rVV10 run on Rh2Cl2I3Br (P1) finished: B0 = 23 GPa
PBEsol run on orthorhombic ScZnGaGe (No. 47) finished: B0 = 88 GPa
r²SCAN run on NaLi3Br4 (Pm-3m) finished: B0 = 26 GPa
MACE-MPA-0 (machine-learned potential) run on tetragonal HfGaSe (No. 129) finished: B0 = 99 GPa
PBEsol run on tetragonal Zn₃MoN₄ (No. 121) finished: B0 = 161 GPa
PBEsol run on La3ZnGa2 (P4/mmm) finished: B0 = 55 GPa
PBEsol run on orthorhombic ordered Ba₀.₅Sr₀.₅CaSi (No. 31) finished: B0 = 36 GPa
PET-OMat-S (machine-learned potential) run on rhombohedral ordered Ta₀.₅Nb₁.₅V₃Al (No. 160) finished: B0 = 169 GPa
PET-OMat-S (machine-learned potential) run on trigonal WTa₂Mo₆ (No. 162) finished: B0 = 244 GPa
PET-OMat-S (machine-learned potential) run on tetragonal Y₃Fe₂Mg (No. 123) finished: B0 = 44 GPa
PET-MAD-S 1.6 (machine-learned potential) run on orthorhombic Ta₃Mo₅ (No. 65) finished: B0 = 182 GPa
PET-OMat-S (machine-learned potential) run on rhombohedral LiGeNO (No. 160) finished: B0 = 96 GPa
r²SCAN run on orthorhombic Mn₅Ru (No. 65) (remark: doubtful: it relaxed to a cell whose proportions differ from the given one's by over 8%) finished: B0 = 105 GPa
PBEsol run on rhombohedral CdInSbSe (No. 160) finished: B0 = 45 GPa
PET-MAD-S 1.6 (machine-learned potential) run on trigonal LaCu₂P₂ (No. 164) finished: B0 = 87 GPa
optPBE-vdW run on monoclinic NaAuBaTeSe (No. 3) finished: B0 = 26 GPa